Simulation summary

orthorhombic CsPbBr₂I (Amm2), -1.5% uniaxial strain along [100] | PBE (remark: doubtful: the result may have an error that comes from the set-up or the analysis) | electron band mass 0.25 m₀
cubic NaAsF₆ (Fm3̄m) | PBE | electron band mass 0.94 m₀
trigonal InScAlN₃ (indium scandium aluminum nitride) (P3m1) | PBEsol | electron band mass 0.52 m₀
trigonal BeCd₂Se₂Te (P3m1) | GLLB-SC | electron band mass 0.13 m₀
paraelectric SbSI, +2.4% uniaxial strain along [010], other dimensions held | rev-vdW-DF2 | electron band mass 0.34 m₀
monoclinic YSc₂Al₃N₆ (yttrium scandium aluminum nitride) (C2/m), -2% biaxial strain in the (001) plane | LDA | electron band mass 0.33 m₀
α-PbO (P4/nmm) | GLLB-SC | electron band mass 0.37 m₀
h-BN, -3% uniaxial strain along [11-20] | LDA | electron band mass 0.51 m₀
trigonal In₂GaAlN₄ (indium gallium aluminum nitride) (P3m1), +0.5% biaxial strain in the (0001) plane | MS2 | electron band mass 0.09 m₀
tetragonal ordered AlSb₀.₆As₀.₄ (I4̄m2) | PBEsol | electron band mass 0.13 m₀
monoclinic GeC₃O₈ (C2), +3% biaxial strain in the (001) plane | optB88-vdW | electron band mass 0.88 m₀
WMoSe2Te2 (P-6m2), -1.2% biaxial strain in the (0001) plane | r2SCAN+rVV10 | electron band mass 0.72 m₀
berlinite (AlPO₄) (P3₁21), +1.5% uniaxial strain along [11-20] | PBEsol | electron band mass 0.51 m₀
W2Mo2SSe7 (P3m1), -2.4% biaxial strain in the (0001) plane | GFN1-xTB (tight binding) | electron band mass 0.99 m₀
Cd7MgSe8 (P3m1) | LAK | electron band mass 0.14 m₀
orthorhombic SrBiCuO₃ (strontium bismuth copper oxide) (Cmcm) | PBE+D3(BJ) | electron band mass 0.79 m₀
rhombohedral KLiTaNbO₆ (R3) | LDA (remark: doubtful: the result may have an error that comes from the set-up or the analysis) | electron band mass 1.32 m₀
monoclinic Sn₃GeSi₂N₈ (Pm), -0.8% biaxial strain in the (010) plane | PBE+D3(BJ) | electron band mass 0.25 m₀
tetragonal Ba₄PbSn₅O₁₅ (barium lead tin oxide) (P4/mmm), +2.25% shear strain between [100] and [001] | LDA | electron band mass 0.21 m₀
cubic PbSiO₃ (Pm3̄m), +1.6% biaxial strain in the (111) plane, other dimensions held | PBE | electron band mass 0.26 m₀
P-AuBr | LDA | electron band mass 0.69 m₀
rhombohedral AlBN₂ (R3m), -2% biaxial strain in the (0001) plane | r2SCAN | electron band mass 0.43 m₀
rhombohedral GeSi₂N₄ (R3m), at 4 GPa | GFN1-xTB (tight binding) | electron band mass 0.62 m₀
Zn6SSe3Te2 (P3m1), at 4.5 GPa | PW91 | electron band mass 0.11 m₀
CuSbI4 (P2/m) | LDA | electron band mass 0.22 m₀
2H-GaP, +1.5% uniaxial strain along [1-100] | WC | electron band mass 0.17 m₀; vs measured: GaP (F-43m): electron mass 0.25 m_e (n-type, cyclotron mass, B along [100], pulsed-field cyclotron resonance)
NaY2FeO6 (R-3), +1.5% uniaxial strain along [0001] | LDA | electron band mass 1.54 m₀
rhombohedral ScGa₂AlO₆ (scandium gallium aluminum oxide) (R3) | PBE | electron band mass 0.36 m₀
SiO2 (P6422), -2.4% biaxial strain in the (0001) plane | r2SCAN | electron band mass 0.53 m₀; vs measured: SiO2 (amorphous): electron mass 0.5 m_e (film, tunnelling effective mass, thermally grown thin oxide, Fowler-Nordheim tunnelling)
MgCaO2 (R-3m), +2% biaxial strain in the (11-20) plane | GLLB-SC | electron band mass 0.43 m₀
YBi2O4Cl (P4/mmm), +1.5% uniaxial strain along [001] | PBEsol | electron band mass 0.24 m₀
demicheleite-(Br) (BiSBr), +3.6% uniaxial strain along [010] | r2SCAN+D3(BJ) | electron band mass 0.45 m₀